Simulation summary

amorphous Sb19Ge14S47Te20 by r²SCAN+rVV10 (remark: a learned potential made the glass) => density 4.132 g/cm³, Young's modulus 19.5 GPa, mean coordination 2.50, mean bond length 2.461 Å, formation energy -0.177 eV/atom
a-Hf0.6Lu0.4O0.72N0.72 by r²SCAN with HSE06's shift (remark: a learned potential made the glass) => computed Tauc gap 3.24 eV, refractive index at 633 nm 2.413
a-Ge28Sb22S50 by r²SCAN with HSE06's shift (remark: a learned potential made the glass) => refractive index at 1550 nm 3.219
a-Ge20Sb26Se5S49 by r²SCAN+rVV10 (remark: a learned potential made the glass) => density 3.955 g/cm³, Young's modulus 22.0 GPa, mean coordination 2.69, mean bond length 2.441 Å, formation energy -0.185 eV/atom
a-Ta0.45Si0.4Y0.15O1.075N0.717 by HSE (remark: a learned potential made the glass) => computed gap with tail states 3.45 eV
amorphous 53ZnO·30GeO2·17SnO2 by r²SCAN (remark: a learned potential made the glass) => static dielectric constant 11.7
a-Ge16Sb5Te29Se50 by r²SCAN with HSE06's shift (remark: a learned potential made the glass; this method failed a lab check: Tauc gap, between like materials) => computed Tauc gap 1.08 eV
a-Ta0.45Si0.35La0.2O1.653N0.315 by HSE (remark: a learned potential made the glass) => computed gap with tail states 4.06 eV
amorphous Al47Si35Y18 oxide by HSE (remark: a learned potential made the glass) => computed gap with tail states 5.58 eV
amorphous 50Ta2O5·28La2O3·22Nb2O5 by r²SCAN with HSE06's shift (remark: a learned potential made the glass) => computed Tauc gap 4.61 eV, refractive index at 633 nm 2.101
a-Sb40Se46S14 by r²SCAN+rVV10 (remark: a learned potential made the glass) => density 4.991 g/cm³, Young's modulus 19.3 GPa, mean coordination 2.52, mean bond length 2.611 Å, formation energy -0.206 eV/atom
a-Si0.62Al0.3Y0.08O1.207N0.402 by r²SCAN (remark: a learned potential made the glass) => static dielectric constant 7.40
Fe72Co15B13 amorphous alloy by r²SCAN (remark: a learned potential made the glass) => density 7.624 g/cm³, mean coordination 12.4, mean bond length 2.508 Å, formation energy 0.0481 eV/atom
amorphous Zr54La30Nb16 oxide by r²SCAN with HSE06's shift (remark: a learned potential made the glass) => computed Tauc gap 4.63 eV, refractive index at 633 nm 2.132
a-Sb40Se55S5 by r²SCAN with HSE06's shift (remark: a learned potential made the glass; this method failed a lab check: Tauc gap, between like materials) => computed Tauc gap 1.45 eV
amorphous 33.3La2O3·25.4Nb2O5·41.3ZrO2 by r²SCAN with HSE06's shift (remark: a learned potential made the glass) => computed Tauc gap 4.63 eV, refractive index at 633 nm 2.100